First-principles data

r2SCAN gives VNiZn (Pmmn) a V 3d partial density of states at the Fermi level per eV per V atom of 0.99, a Ni 3d partial density of states at the Fermi level per eV per Ni atom of 0.55 and a Zn 3d partial density of states at the Fermi level per eV per Zn atom of 0.006.
r2SCAN predicts that Sc2Fe5C4 (Fmmm) has a Sc 3d partial density of states at the Fermi level per eV per Sc atom of 0.94, a Fe 3d partial density of states at the Fermi level per eV per Fe atom of 0.92 and a C 2p partial density of states at the Fermi level per eV per C atom of 0.14.
r2SCAN predicts that Co3SrGe2 (P6_3/mmc) has a Sr 4d partial density of states at the Fermi level per eV per Sr atom of 0.34, a Co 3d partial density of states at the Fermi level per eV per Co atom of 0.69, a Ge 4s partial density of states at the Fermi level per eV per Ge atom of 0.018 and a Ge 4p partial density of states at the Fermi level per eV per Ge atom of 0.25.
r2SCAN predicts that RhPtZn (Cm) has a Rh 4d partial density of states at the Fermi level per eV per Rh atom of 0.90, a Pt 5d partial density of states at the Fermi level per eV per Pt atom of 0.43 and a Zn 3d partial density of states at the Fermi level per eV per Zn atom of 0.009.
r2SCAN gives Zr8O2N (P-3m1) a Zr 4d partial density of states at the Fermi level per eV per Zr atom of 0.98, an O 2p partial density of states at the Fermi level per eV per O atom of 0.047 and a N 2p partial density of states at the Fermi level per eV per N atom of 0.050.
r2SCAN gives SrAg2Au3 (Cmcm) a Sr 4d partial density of states at the Fermi level per eV per Sr atom of 0.30, an Ag 4d partial density of states at the Fermi level per eV per Ag atom of 0.054 and an Au 5d partial density of states at the Fermi level per eV per Au atom of 0.061.
r2SCAN predicts that Pt6Fe2B (Fm-3m) has a Fe 3d partial density of states at the Fermi level per eV per Fe atom of 0.79, a Pt 5d partial density of states at the Fermi level per eV per Pt atom of 0.13 and a B 2p partial density of states at the Fermi level per eV per B atom of 0.057.
r2SCAN predicts that Al6NiCa (P4/mmm) has a Ca 3d partial density of states at the Fermi level per eV per Ca atom of 0.30, a Ni 3d partial density of states at the Fermi level per eV per Ni atom of 0.18 and an Al 3p partial density of states at the Fermi level per eV per Al atom of 0.29.
r2SCAN predicts that CoIrCuGe (F-43m) has a Co 3d partial density of states at the Fermi level per eV per Co atom of 0.36, an Ir 5d partial density of states at the Fermi level per eV per Ir atom of 0.27, a Cu 3d partial density of states at the Fermi level per eV per Cu atom of 0.14, a Ge 4s partial density of states at the Fermi level per eV per Ge atom of 0.018 and a Ge 4p partial density of states at the Fermi level per eV per Ge atom of 0.14.
r2SCAN gives RhSm (Pm-3m) a Sm 5d partial density of states at the Fermi level per eV per Sm atom of 0.35 and a Rh 4d partial density of states at the Fermi level per eV per Rh atom of 0.64.
r2SCAN predicts that PdLaAs (P6_3/mmc) has a La 5d partial density of states at the Fermi level per eV per La atom of 0.22, a La 4f partial density of states at the Fermi level per eV per La atom of 0.016, a Pd 4d partial density of states at the Fermi level per eV per Pd atom of 0.021, an As 4s partial density of states at the Fermi level per eV per As atom of 0.001 and an As 4p partial density of states at the Fermi level per eV per As atom of 0.038.
r2SCAN gives HfTi2Ni3PdAs4 (Pm) a Hf 5d partial density of states at the Fermi level per eV per Hf atom of 0.19, a Ti 3d partial density of states at the Fermi level per eV per Ti atom of 0.44, a Ni 3d partial density of states at the Fermi level per eV per Ni atom of 0.17, a Pd 4d partial density of states at the Fermi level per eV per Pd atom of 0.060, an As 4s partial density of states at the Fermi level per eV per As atom of 0.004 and an As 4p partial density of states at the Fermi level per eV per As atom of 0.062.